Simulation summary

PBEsol predicts that Si: the Si(001) surface with 2 N, 1 O and 1 H added, and 1 Si removed, structure 59870a has a ΔE vs. initial structure of 0.26 eV.
PBEsol gives HfO2: monoclinic HfO2 with 1 F and 2 H added, in charge state +1, structure 595fac a ΔE vs. initial structure of -0.24 eV.